{"compound": "Mg2GaAl3O8", "space_group": "R3m", "method": "SevenNet-l3i5 (machine-learned potential)", "lowest zone-center optical phonon frequency (negative if imaginary) [cm-1]": 203.9}
{"compound": "Al6N3As2P", "space_group": "Cm", "method": "PET-MAD-S 1.6 (machine-learned potential)", "lowest zone-center optical phonon frequency (negative if imaginary) [cm-1]": 103.9}
{"compound": "Mg3Zn4Si2", "space_group": "P-62m, No. 189", "method": "PBEsol", "lowest zone-center optical phonon frequency (negative if imaginary) [cm-1]": 98.72}
{"compound": "CClN", "space_group": "Pmmn, No. 59", "system": "at 1.5 gigapascals", "method": "PBEsol+D3(BJ)", "lowest zone-center optical phonon frequency (negative if imaginary) [cm-1]": 92.71}